First-principles data

Fe3IrPt3Ni5 in Pmmm was studied in MACE-MPA-0 (machine-learned potential) (remark: without LO-TO splitting), where its highest-frequency Γ mode without LO–TO splitting equals 246 1/cm.